Calculations on the reaction Rh(C2H4)2(acac)* → Rh(CH3C(O)CHC(CH2)O)(C2H4)2* + H* on Rh(111) precovered with 6.4 CH3 per nm² (1.57 nm² cell, acac: acetylacetonate) with rev-vdW-DF2 (remark: the barrier may be too high, as the path starts above the reactants' lowest state) yield a transition-state C–H bond length for the bond being broken of 1.38 Å, an absolute value of the transition-state imaginary frequency, frozen slab of 591 cm⁻¹, a net adsorbate charge at the transition state from Bader analysis of -0.16 e and a ZPE difference between transition state and initial state of -0.16 eV.
Calculations on the CH3CH2OH* → CH3CHOH* + H* reaction on toluene-precovered (1.1 toluene/nm²) Mo(110) (1.75 nm² surface supercell) with rev-vdW-DF2 yield a transition-state C–H bond length for the bond being broken of 1.49 Å, an absolute value of the transition-state imaginary frequency, frozen slab of 1041 cm⁻¹, a net adsorbate charge at the transition state from Bader analysis of -0.42 e and a ZPE difference between transition state and initial state of -0.18 eV.